Crystal	Space group	Method	Remark	Net magnetic moment [μB/atom]
Ni2ZrYP2	P63/mmc	r2SCAN	-	0.00
Zr2Hf2C3	C2/c	r2SCAN	-	0.00
Zr2HfN4	Pnma	r2SCAN+rVV10	-	0.00
Hf3Sc2Ge4	Pnma	r2SCAN	the magnetic order is undecided	0.10
tetragonal LaSeF	-	r2SCAN	-	0.00
CdAs2	I4122	r2SCAN	-	0.00
BiLiSi2O6	C2/c	HSE06	-	0.00
Sr2Mg16In	R3m	r2SCAN	-	0.00
SrC2O2N2	Cc	r2SCAN	-	0.00
CdCs2GeTe4	I-42m	r2SCAN+rVV10	-	0.00
SmKS2	R-3m	r2SCAN+rVV10	4f moments left out	0.00
Zn2PrP2	P-3m1	r2SCAN	4f moments left out	0.00
TiMnNaTe4	Pm	r2SCAN	the magnetic order is undecided	0.59
Ti2CoO5	Cmcm	r2SCANh	-	0.00
GaScMnS4	Pnma	r2SCAN	-	0.00
Rb2Te3	Pnma	HSE06	-	0.00
Pt7ScCa2P3	I-4m2	r2SCAN	-	0.00
TaI2Br2	Immm	HSE06+D3	-	0.00
In4AgBa	Cmcm	PBEsol	-	0.00
Hg3MgSe4	P-43m	r2SCAN+rVV10	-	0.00
Pd2Bi	I4/mmm	r2SCAN+rVV10	-	0.00
Mo4Nb5Ti2	C2/m	r2SCAN	-	0.00
Al2Cu2TeSe3	C2	r2SCANh	-	0.00
Sc3SbTe2	Immm	r2SCAN+rVV10	-	0.00
Os4CaSb12 skutterudite	-	r2SCAN	-	0.00
Hf2CuGe4	Cmcm	LDA	-	0.00
Ta4Bi5NaO18	Cm	r2SCAN	-	0.00
Cd5TeSe4	P3m1	r2SCAN+rVV10	-	0.00
PtLu	Pnma	r2SCAN	-	0.00
La2GeTe4	I-42d	r2SCAN+rVV10	-	0.00
Ta3TiB4	Cm	r2SCAN	-	0.00
ScMn6Sn4Ge2	P6/mmm	r2SCAN	-	0.00